DFT results

At the rev-vdW-DF2 level, O2 adsorbed on a (111) rhodium surface already carrying 1.9 ethylcyclopentadienyl ligands per square nanometer (1.57 nm² cell) shows a nearest surface Rh distance from adsorbate O of 1.99 Å and a r(O–O) within the adsorbate of 1.45 Å.